Calculated properties

HfNb7N8 in Cmmm
functional: DFT-r2SCAN
theoretical density: 8.994 g/cc
mean NN distance: 2.181 Å
lattice constant a: 6.249 Å
lattice parameter b: 17.83 Å
c: 3.119 Å
average nearest-neighbor distance at the 6-coordinate Hf site: 2.172 Å

HfN₂W in P3̄m1
functional: DFT-PBEsol
theoretical density: 15.16 g/cc
mean NN distance: 2.206 Å

ordered In₀.₆Al₀.₄P₀.₂Sb₀.₈ in R3m
functional: DFT-PBE
theoretical density: 4.786 g/cc
mean NN distance: 2.670 Å
lattice constant a: 4.481 Å
c: 54.85 Å

O₅TaW in Amm2
functional: DFT-PBEsol
theoretical density: 7.818 g/cc
mean NN distance: 1.918 Å
lattice constant a: 3.830 Å
lattice parameter b: 3.814 Å
c: 12.93 Å
average nearest-neighbor distance at the 6-coordinate Ta site: 1.993 Å

Nd2O3 in P-3m1
functional: DFT-PBEsol
theoretical density: 7.714 g/cc
mean NN distance: 2.339 Å
lattice constant a: 3.771 Å
c: 5.880 Å
average nearest-neighbor distance at the 7-coordinate Nd site: 2.429 Å
measured: density = 7.24 g/cm³ (hexagonal, 298 K), a = 3.84, c = 6.01 Å (La2O3 type (D5_2), high-temperature form)

FeMnSSe in R3m
functional: DFT-PBEsol
theoretical density: 6.406 g/cc
mean NN distance: 2.337 Å
lattice constant a: 3.482 Å
c: 16.42 Å
average nearest-neighbor distance at the 6-coordinate Fe site: 2.403 Å

PdCd7 in Pmm2
functional: DFT-PBEsol
theoretical density: 9.610 g/cc
mean NN distance: 2.913 Å
lattice constant a: 3.086 Å
lattice parameter b: 4.692 Å
c: 10.66 Å
average nearest-neighbor distance at the 12-coordinate Cd site: 3.028 Å

Mg3B2Se6 in Pnnm
functional: DFT-PBE
theoretical density: 3.907 g/cc
mean NN distance: 2.176 Å
lattice constant a: 5.980 Å
lattice parameter b: 7.201 Å
c: 11.22 Å
average distance from the Se site to its first coordination shell: 1.980 Å

GaInSe₃ in R32
functional: DFT-PBEsol
theoretical density: 6.010 g/cc
mean NN distance: 2.610 Å
lattice constant a: 6.704 Å
c: 17.95 Å

O₉ReW₂ in P3̄m1
functional: DFT-PBEsol
theoretical density: 7.072 g/cc
mean NN distance: 1.886 Å
lattice constant a: 5.367 Å
c: 6.570 Å
average nearest-neighbor distance at the 6-coordinate Re site: 1.880 Å

Ag3Au3Sn2 in Pm
functional: DFT-PBEsol
theoretical density: 13.07 g/cc
mean NN distance: 2.896 Å
lattice constant a: 5.215 Å
lattice parameter b: 4.812 Å
c: 5.833 Å
conventional unit cell angle β: 90.01 °

NiPd in R3̄m
functional: DFT-PBE
theoretical density: 10.28 g/cc
mean NN distance: 2.536 Å
lattice constant a: 2.689 Å
c: 25.55 Å
average nearest-neighbor distance at the 12-coordinate Ni site: 2.613 Å